First-principles data

When Sr4P3N (space group Cm) is calculated with PET-OMAD-S (machine-learned potential), the ΔEf is -0.8 eV/atom.
We ran GFN1-xTB (tight binding) on 1T-titanium disulfide (space group P-3m1, no. 164) ([1-100]–[11-20] shear strain: +3.6%) (remark: without LO-TO splitting) and found that its ω_max(Γ) is 312 cm^-1.
When Ti2VAu (space group Ama2) is calculated with DFT-PBEsol, the theoretical band gap is 0.0 eV.
We ran DFT (r2SCAN) on monoclinic ordered Ba0.25Sr0.75AgSb (space group C2/m, no. 12) and found that its ΔEf is -0.9 eV/atom.
We ran rev-vdW-DF2 on cubic intermetallic Mn2CoAl (space group F-43m, no. 216) (+1.5% (110) biaxial strain) and found that its largest local spin magnetic moment μ_spin is 3.054 μB.
When Si2CSn (space group Fmm2) is calculated with sX-LDA, the theoretical band gap is 0.0 eV.
We ran DFT (r2SCAN) on orthorhombic cesium silver niobium selenide (Cs2AgNbSe4) (space group Fddd, no. 70) and found that its ΔEf is -1.1 eV/atom.
We ran PET-OMat-S (machine-learned potential) on rhombohedral Pb3S2Se3Zn2 (space group R3m, no. 160) (in the unit cell of Pb3Sn2S2Se3) and found that its softest optical mode frequency at q = 0 (negative if unstable) is -32.26 cm^-1.